ordered LiTa0.5Nb0.5O3 [R3]
functional: LAK
atomic volume: 10.9 A^3/atom

PtAuCd2Ge2 [R-3m]
functional: SevenNet-l3i5 (machine-learned potential)
modulus of rigidity (Hill average): 7.36 GPa
Young's modulus (Voigt–Reuss–Hill average): 21.12 GPa
elastic tensor component C11: 75.18 GPa
elastic tensor component C12: 62.41 GPa
elastic tensor component C13: 45.33 GPa
elastic tensor component C33: 53.23 GPa